Calculated properties

As dangling bond (backed by one Al, one Ga and one In) near the interface of Al2O3 on As-terminated In0.5Ga0.5As(001), 1.1 Å into the In0.5Ga0.5As from interface 1, the upper As-terminated (001) face of In0.5Ga0.5As against Al2O3, total charge 0, reaction: among the atoms of As-H + HF, a step that breaks As-H, Al-O and F-H and forms As-As, O-Al, O-Al, Al-O, Al-O and H-H; r2SCAN+rVV10 + transition-state theory with a kT/h prefactor (remark: one path at one site in one model; a more direct path may be much lower; an end point may not be fully relaxed; may include a change elsewhere in the stack; not checked against measurements); log10 kr (s⁻¹, ZPE-corrected, T = 125 °C): -5.8; log10 kr (s⁻¹, ZPE-corrected, T = 400 °C): 2.1